compound; symmetry; theory; long-wavelength index of refraction; clamped-ion dielectric permittivity ε(∞); real refractive index (589 nm); optical birefringence (λ → ∞); birefringence at 589 nm; energy at which direct absorption first reaches 1 per micrometre [eV]
monoclinic Ce₂VO₂Se₂; C2/m; r²SCAN shifted to the HSE06 gap; 2.51; 6.32; 2.92; 0.057; 0.283; 2.13